Calculated properties

[TASK] oxygen vacancy with incorporated nitrogen near the interface between amorphous HfO₂ and the amorphous SiO₂ beneath it, 0.8 Å into the a-SiO₂ from interface 1 (remark: one site in one model; shallow levels aren't counted): stable charge state at the VBM of amorphous HfO₂ = 1 e, stable charge state at the CBM of amorphous HfO₂ = -1 e